Calculated properties

When the (001) surface of Hg3ZrSe2Br6 (P21/c) (13.5 Å film) is calculated with DFT (PBEsol), the E$_{vac}$ − E$_{CBM}$ is 4.35 eV.

We ran DFT (PBEsol) on orthorhombic KNa$_{2}$P(100) surface (Pmmn) (4.9 Å thick film) and found that its E$_{vac}$ − E$_{CBM}$ is 2.32 eV.

When cubic Zr$_{2}$C(001) surface (Fd$\bar{3}$m) (9.3 Å thick film) is calculated with HSE06 hybrid DFT (remark: doubtful), the E$_{vac}$ − E$_{CBM}$ is 3.33 eV.

When tetragonal Sr$_{4}$CaS$_{5}$(100) surface (I4/mmm) (4.2 Å thick film) is calculated with HSE06 hybrid DFT, the E$_{vac}$ − E$_{CBM}$ is 1.73 eV.